## chalcopyrite zinc silicon phosphide, Na substitutional on Zn (Na_Zn), on 1 of 8 sublattice sites
HSE06 hybrid DFT results
computed widest gap near the Fermi level: 1.362 eV
computed gap between filled and empty levels: 0.000 eV
net spin moment of the cell: 1 μB
largest spin moment on one atom: 0.108 μB
measured: ZnSiP2 (chalcopyrite, I-42d): band gap = 2.13 eV (300 K, pseudodirect, undoped)

## Zn2CuP2O8 (P-1)
r2SCAN meta-GGA results
lattice constant a: 4.861 Å
lattice constant b: 5.207 Å
lattice constant c: 6.483 Å

## VMnRuZn (F-43m)
BEEF-vdW results
remark: doubtful
density of states within about 0.2 eV of the Fermi level: 0.757 states/eV per atom
mean Fermi velocity: 2.057 10⁵ m/s
spin polarisation near the Fermi level: -81.33 %
largest spin moment on one atom: 2.615 μB

## ZnPd2LaMg (I-4m2)
r2SCAN meta-GGA results
computed band gap: 0.00 eV

## Zr2Mn2AgLiS8 (Imm2)
BEEF-vdW results
remark: not the ground state; doubtful: it includes the strain energy of another functional's geometry
formation energy: -1.08 eV/atom

## Cd3Mg2STe4 (Cm), Au substitutional on Mg (Au_Mg), on 1 of 6 sublattice sites
PET-OMat-S (machine-learned potential) results
substitution energy: 2.29 eV

## manganese metagermanate (MnGeO3) (C2/c)
PBEsol+DMFT results
remark: not the ground state
largest lasting moment of a d shell in the paramagnet: 4.862 μB
largest instantaneous moment of a d shell: 4.876 μB

## Ag2LaMg(11-20) surface (P63/mmc), 9.6 Å thick layer
DFT (PBEsol) results
density of states within about 0.2 eV of the Fermi level: 0.787 states/eV per atom

## Sn2TeSe6, neutral Sn on the Se site (Sn_Se) (next to 1 Sn and 2 Te) in a sheet, cell size N_atoms = 27
HISS results
remark: doubtful
ionization potential: 6.21 eV

## Ga2BP3(010) surface (Cm), 5.4 Å thick layer
r2SCAN meta-GGA results
mean distance to the nearest neighbour: 2.096 Å
distance between the film's outermost nuclei: 4.158 Å
shortest distance between two atoms: 1.955 Å

## ordered Rb0.2K0.8F(100) surface (C2/m), 11.0 Å thick layer
HSE06 hybrid DFT results
ionization potential: 6.63 eV

## CoAsS (Pmn21), (010) surface, 9.1 Å film
vdW-DF2 results
density of states within about 0.2 eV of the Fermi level: 0.326 states/eV per atom

## Ga3AlSe3S (P63mc), Ge substituting for Al, 1 in 6
r2SCAN+D3(BJ) results
remark: doubtful
net spin moment of the cell: 0.125 μB
largest spin moment on one atom: 0.024 μB

## Nb2TiZnO8 (P2), neutral Ti on the Nb site (Ti_Nb) (6-fold site), 24-atom supercell, referenced to the pure elements
AM05 results
remark: doubtful: it includes the strain energy of another functional's geometry
formation energy: 1.36 eV

## Zn5Cd5S8Te2 (P1)
r2SCAN meta-GGA results
lattice constant a: 4.096 Å
lattice constant b: 8.188 Å
lattice constant c: 14.66 Å

## Ru3HfSc2 (P-3m1), Cu substitutional on Ru (Cu_Ru) (next to 1 Hf and 7 Sc), on 1 of 18 sublattice sites
r2SCAN+rVV10 results
density of states within about 0.4 eV of the Fermi level: 0.508 states/eV per atom

## AlSc2Y3N6 (Cm), P substitutional on N (P_N) (next to 2 Al and 4 Y), 16.7% P substitution
r2SCAN meta-GGA results
lattice constant a: 15.82 Å
lattice constant b: 3.310 Å
lattice constant c: 6.713 Å
mean distance from the doped site to its 6 nearest neighbours: 2.631 Å
change in volume per atom: 12.73 %

## Ti5Ge3 (P63/mcm), Au substitutional on Ge (Au_Ge), on 1 of 12 sublattice sites
r2SCAN+SOC results
remark: doubtful: it includes the strain energy of another functional's geometry
substitution energy: 1.19 eV

## Ag5Al3 (Cm), neutral Al vacancy (next to 8 Ag and 4 Al), 32-atom cell
SG4 results
density of states within about 0.4 eV of the Fermi level: 0.283 states/eV per atom

## Ge9Si5 (Cm), neutral missing Ge atom (V_Ge) (site 1 of 9), supercell size: 42 atoms, chemical potential limit: Si-rich
DFT (PBEsol) results
formation energy: 2.62 eV

## B4PAsSb2 (R3m), Te substituting for As, 1 in 4
DFT-LDA results
computed widest gap near the Fermi level: 0.538 eV
computed gap between filled and empty levels: 0.000 eV

## V3SrO7 (Pmmn), Nb substitutional on vanadium (Nb_V) (9-fold site), on 1 of 12 sublattice sites
r2SCAN+rVV10 results
remark: doubtful: the cell's symmetry or starting geometry may have kept it from a lower structure
substitution energy: 0.27 eV

## Y3Ca3As2PS3 (Cm)
r2SCAN meta-GGA results
formation energy: -2.08 eV/atom

## ScAlCl6 (R3)
rev-vdW-DF2 results
volume: 24.0 Å³/atom

## FeBaO6I(11-20) surface (P312), 7.9 Å thick layer
HSE12s results
remark: not the ground state
largest spin moment on one atom: 3.326 μB

## AuMgBa2(11-20) surface (R3m), 4.7 Å thick layer
DFT (PBEsol) results
work function: 2.58 eV

## AgPt2B(11-20) surface (R3m), 6.0 Å thick layer
HSE06 hybrid DFT results
remark: doubtful: it includes the strain energy of another functional's geometry
surface energy: 1.32 J/m2

## MnP-type PdSi (Pnma), Mg substituting for Pd, 1 in 16
HSE06 hybrid DFT results
remark: doubtful: it includes the strain energy of another functional's geometry
substitution energy: 2.13 eV

## ZrSb (Cmcm), neutral missing Zr atom (V_Zr) (10-fold site), supercell size: 36 atoms, chemical potential limit: Sb-rich
DFT (PBEsol) results
formation energy: 1.67 eV

## Cd3Gd (P63/mmc)
HSEsol results
density of states within about 0.2 eV of the Fermi level: 0.440 states/eV per atom
spin polarisation near the Fermi level: -13.23 %
largest spin moment on one atom: 7.226 μB

## NbMoS2Se2 (Pm)
r2SCAN+rVV10 results
lattice constant a: 5.752 Å
lattice constant b: 3.315 Å
lattice constant c: 12.70 Å

## Mo5Nb2Ti2 (Immm)
DFT (PBEsol) results
density of states within about 0.4 eV of the Fermi level: 0.929 states/eV per atom
energy of mixing from Nb4Mo5 and Ti4Mo5 in the I4/mmm structure: 1.588 meV/atom